{"compound": "TiN(111) with a full monolayer of O at the next-layer N lattice sites and 1/3 ML H bonded to O", "system": "reaction OH* + aniline → NHPh* + H2O, in-plane cell area 0.93 nm², pressure of the gas 10 Pa", "method": "transition-state theory on r2SCAN+rVV10", "remark": "not checked against measurements", "Arrhenius activation energy of desorption of the gaseous product (250 °C) [eV]": 0.60, "log10 of the prefactor of desorption of the gaseous product in s⁻¹ (250 °C)": 15.8, "log10 of the rate constant of desorption of the gaseous product in s⁻¹ (250 °C)": 10.1}
{"compound": "amorphous indium-gallium oxide (2:1 In:Ga)", "system": "O atom (bonded to 3 In and 1 Ga at 1.86 to 2.55 Å), pristine, quenched model 1", "method": "r²SCAN", "remark": "such values missed their lab check; a learned potential made the glass", "quadrupole coupling C_Q of ¹⁷O [MHz]": -3.26, "field-gradient asymmetry η": 0.64}
{"compound": "polar orthorhombic (Pca21) ZrO2 with Sn on 12.5% of the cation sites", "system": "stress-free, one quasi-random Zr28Sn4O64 cell", "method": "HSE", "remark": "not checked against measurements", "lattice constant a [Å]": 5.315, "lattice constant b [Å]": 5.046, "lattice constant c [Å]": 5.093}
{"compound": "4H-SiC", "system": "carbon–silicon divacancy (VC–VSi), 4H polytype, charge -3, spin 1/2, on the hexagonal site of C and the quasi-cubic site of Si, about Cs symmetry, nucleus: C with 4 Si at 1.87 to 1.90 Å, 4.82 Å from the atom with the most spin, mean of 2 alike", "method": "r2SCAN on HSE06 geometries", "net spin on the atom (in its Voronoi cell) [electrons]": 0.036}
{"compound": "OH-terminated amorphous SiO2 (4.1 OH nm⁻²)", "system": "etch step (*O)3SiF + PF3(g) → (*O)2SiF2 + *OPF2 (PF3 breaking the Si-O back bond), reacting Si: initial d(Si-F) = 1.58 Å, d(Si-O) = 1.60, 1.61, 1.63 Å, 1.63 Å bond broken, 1.45 nm² supercell", "method": "HSE06-D3(BJ)//r2SCAN+rVV10", "remark": "not checked against measurements; one patch of a glass that a learned potential made; one site of one small amorphous model; the reference surface relaxed to a lower form; the surface is metastable, as it has a lower form", "adsorption energy before reaction (negative if bound) [eV]": -0.44, "reaction energy (from the separated reactants to the product) [eV]": -1.30}
{"compound": "gas-phase ion-pair formation e⁻ + CH2=C=CH2 → CH2C≡CH⁺ + H⁻ + e⁻", "system": "parent molecule: allene", "method": "r2SCAN-D4//ωB97X-D3(BJ)", "remark": "not checked against measurements", "thermochemical threshold energy at 0 K [eV]": 11.85}
{"compound": "amorphous indium gallium zinc oxide with an atomic ratio of In:Ga:Zn = 2:2:1", "system": "pristine, quenched model 1", "method": "LAK ΔSCF on r2SCAN geometries", "remark": "such values missed their lab check; a learned potential made the glass", "change in the mean binding-energy difference O 1s less In 3d (relative to crystalline In2O3) [eV]": 0.08, "change in the mean binding-energy difference O 1s less Ga 2p (relative to crystalline β-Ga2O3) [eV]": -0.27, "change in the mean binding-energy difference O 1s less Zn 2p (relative to crystalline ZnO) [eV]": -0.15}
{"compound": "InSb", "space_group": "F-43m", "system": "inclusion of four hexagonally stacked layers on (111), both faces together, repeated every 61 Å", "method": "TASK on r2SCAN geometries", "remark": "not checked against measurements; a shift away from the gap comes only from the repetition", "computed band gap narrowing [eV]": 0.005, "valence band edge relative to the perfect crystal's [eV]": 0.020, "conduction band edge relative to the perfect crystal's [eV]": 0.015}
{"compound": "gas-phase reaction [Zr(OH)4]2 → 2 Zr(OH)4", "method": "a collision-limit estimate on ωB97M-V//PBE0-D3(BJ)", "remark": "not checked against measurements", "log10 of an upper bound on the high-pressure rate constant in s⁻¹ (200 °C)": 6.9, "log10 of an upper bound on the high-pressure rate constant in s⁻¹ (300 °C)": 9.5, "log10 of an upper bound on the high-pressure rate constant in s⁻¹ (400 °C)": 11.3}
{"compound": "gas-phase reaction TiCl3(OiPr) → TiHCl3 + Me2CO", "method": "PBE0-D3(BJ)", "remark": "not checked against measurements; the saddle lies below the separated products; a structure keeps a stray imaginary mode", "activation enthalpy at 298 K (one step) [kJ/mol]": 206.8, "activation entropy at 298 K and 1 bar (one step) [J/(mol K)]": 3}
{"compound": "Ga2O3 in the amorphous phase", "system": "O atom (bonded to 3 Ga; 2.50 Å from the defect) at an O vacancy holding two H (charge 0; as two H on metals; the missing O was bonded to 3 Ga; nearest metals Ga at 1.7 Å, Ga at 1.9 Å, Ga at 2.1 Å, Ga at 2.9 Å and Ga at 3.2 Å)", "method": "HSE06 on r2SCAN geometries", "remark": "such values missed their lab check; a learned potential made the glass", "quadrupole coupling C_Q of ¹⁷O [MHz]": 5.79}
{"compound": "In2O3 (bixbyite), (111) surface, no adsorbates", "system": "reaction In* + ZrCl4(g) → [1 Zr in In's place, with 1 Cl adsorbed]* + InCl3(g) at a top In atom (originally bonded to 5 O), 1.78 nm² surface cell", "method": "RPBE//r2SCAN+rVV10", "remark": "not checked against measurements", "reaction energy of the conversion [eV]": -1.64}
{"compound": "clean Si(001)-2×1", "system": "band of the bend of SiH bonded to three Si (2 modes per cell) at the reacting site after the step SiH3Cl(g) → SiH2Cl* + H* (at the two atoms of one dimer (bare Si and bare Si)), 2.4 nm² cell", "method": "GGA-PBEsol", "remark": "the product may have lower forms", "harmonic wavenumber (intensity-weighted mean) [cm-1]": 579}
{"compound": "an adlayer of N(CH3)2 on Si-terminated Mo3Si(110)", "system": "1.35 nm² cell", "method": "optB88-vdW//rev-vdW-DF2", "remark": "not checked against measurements", "mean formation energy per adsorbate (5.2 per nm², against CH4(g), NH3(g) and H2(g)) [eV]": 1.28, "mean formation energy per adsorbate (5.9 per nm², against CH4(g), NH3(g) and H2(g)) [eV]": 1.48}
{"compound": "gas-phase ion-pair formation e⁻ + AsCl2(NEtMe) → AsCl2⁻ + NEtMe⁺ (rearranged) + e⁻", "method": "B2GP-PLYP-D3(BJ)//ωB97X-D3(BJ)", "remark": "not checked against measurements; a ground state's spin is unsure", "thermochemical threshold energy at 0 K [eV]": 6.06}
{"compound": "gas-phase dissociation SbH2Et → SbHEt + H", "method": "B2GP-PLYP-D3(BJ)//ωB97X-D3(BJ)", "remark": "not checked against measurements", "bond dissociation energy at 0 K [eV]": 2.73}
{"compound": "BN", "space_group": "F-43m", "system": "interstitial B, charge 0, spin 1/2, about C2v symmetry, nucleus: N with 3 B at 1.28 to 1.43 Å, with the most spin", "method": "HSE", "net p spin on the atom (in its PAW sphere) [electrons]": 0.357}
{"compound": "elementary step MoO2I2* → MoO2I* + I* on C-covered Mo(110) with 8.9 preadsorbed C atoms per nm²", "system": "surface cell area 1.12 nm²", "method": "harmonic transition-state theory on RPBE//rev-vdW-DF2", "remark": "the surface itself rearranges; the layer rearranges into a higher form than its reference, and a lower one may exist; the layer has a lower arrangement that the search missed; may include a further rebuilding of the surface; the products may have a lower form, or attract", "log10 of the backward rate constant in s⁻¹ (300 °C, per site at unit coverages)": 12.4}
{"compound": "GaAs", "space_group": "F-43m, #216", "system": "ordered alloy with antimony at a site fraction x = 1/4 on the arsenic sublattice, P-43m Ga4As3Sb cell, zero net charge, [111] tensile loading, transverse and shear stresses relaxed", "method": "r²SCAN", "true tensile stress (at 1% tensile strain) [GPa]": 1.28, "true tensile stress (at 2.5% tensile strain) [GPa]": 3.12, "true tensile stress (at 5% tensile strain) [GPa]": 5.89, "true tensile stress (at 7.5% tensile strain) [GPa]": 8.25, "true tensile stress (at 10% tensile strain) [GPa]": 10.1, "true tensile stress (at 12.5% tensile strain) [GPa]": 11.4}
{"compound": "gas-phase reaction Mo(OMe)6 → Mo(OMe)5 + OMe", "method": "a collision-limit estimate on PBE0-D3(BJ)", "remark": "not checked against measurements", "log10 of an upper bound on the high-pressure rate constant in s⁻¹ (200 °C)": -2.3, "log10 of an upper bound on the high-pressure rate constant in s⁻¹ (300 °C)": 1.6, "log10 of an upper bound on the high-pressure rate constant in s⁻¹ (400 °C)": 4.3}
{"compound": "a free-standing (100) film of 6 cation layers cut from non-polar orthorhombic (Pbcn) HfO2", "system": "indexed on a 4.9 × 5.7 × 5.2 Å cell, with 1 HF taken up on each face per 30 Å² cell", "method": "r2SCAN+rVV10", "remark": "not checked against measurements", "mean bond length in cation layer 1 (counted from the surface, mean of both faces) [Å]": 2.036, "mean bond length in cation layer 2 (counted from the surface, mean of both faces) [Å]": 2.079, "mean bond length in cation layer 3 (counted from the surface, mean of both faces) [Å]": 2.081}
{"compound": "amorphous indium-zinc oxide (2:1 In:Zn)", "system": "metal atom (of those within 4 Å) whose 1s level changes most at interstitial H (charge +1)", "method": "HSE06 ΔSCF on r2SCAN geometries", "remark": "not checked against measurements; a learned potential made the glass; without the cell's charged background, about 0.2 eV higher per unit of positive charge; some sites include a lasting rearrangement of the glass", "core-level In 3d binding-energy shift (relative to its element's mean in the defect-free film, mean over 4 sites where that is In) [eV]": 0.00, "core-level In 3d binding-energy shift (relative to its element's mean in the defect-free film, lowest of 4 sites where that is In) [eV]": -0.24, "core-level In 3d binding-energy shift (relative to its element's mean in the defect-free film, highest of 4 sites where that is In) [eV]": 0.22, "core-level Zn 2p binding-energy shift (relative to its element's mean in the defect-free film, mean over 4 sites where that is Zn) [eV]": 0.22, "core-level Zn 2p binding-energy shift (relative to its element's mean in the defect-free film, lowest of 4 sites where that is Zn) [eV]": -0.05, "core-level Zn 2p binding-energy shift (relative to its element's mean in the defect-free film, highest of 4 sites where that is Zn) [eV]": 0.47}
{"compound": "a-Si3N4 surface at coverages of 4.3 nm⁻² for F and 4.3 nm⁻² for NH", "system": "reaction N-H* + SiMe3(NMe2) → N-SiMe3* + HNMe2 (SiMe3(NMe2) = (dimethylamino)trimethylsilane), in-plane cell area 1.16 nm², pressure of the gas 10 Pa", "method": "transition-state theory on ωB97M-V//r2SCAN+rVV10", "remark": "r2SCAN+rVV10 missed its lab check on sticking probabilities; its edge-sharing tetrahedra may be unusually reactive; one patch of a glass that a learned potential made; the slab has a lower form", "log10 of the net rate per site in s⁻¹, ignoring competing reactions (150 °C)": -7.6, "log10 of the net rate per site in s⁻¹, ignoring competing reactions (250 °C)": -6.6, "log10 of the net rate per site in s⁻¹, ignoring competing reactions (350 °C)": -5.9, "log10 of the net rate per site in s⁻¹, ignoring competing reactions (450 °C)": -5.3}
{"compound": "low-density amorphous InGaZnO4 (5.24 g/cm³)", "system": "Ga atom (bonded to 4 O; 3.33 Å from the defect) at interstitial H (charge -1; as a hydroxyl; nearest metals Zn at 2.4 Å, Zn at 2.5 Å, Zn at 2.6 Å, In at 3.1 Å and Ga at 3.3 Å)", "method": "HSE06 on r2SCAN geometries", "remark": "such values missed their lab check; a learned potential made the glass; metals trap two of the electrons, and in HSE06 such forms are almost never as stable as charge +1; includes a lasting rearrangement of the glass; the sign means little, as η is near 1", "quadrupole coupling C_Q of ⁷¹Ga [MHz]": -14.7}